Computed values

* TiSi2 on AlGaAs2(110): r²SCAN interface energy 1.20 J/m²